V6Mn4CoPd (I4/mmm) by BLYP (remark: doubtful: it includes the strain energy of another functional's geometry) -> enthalpy of formation -0.12 eV per atom
NbAl (P213), on the lattice of NbSn by r2SCAN meta-GGA -> average nearest-neighbor distance 2.828 Å, average nearest-neighbor distance at the 13-coordinate Al site 3.125 Å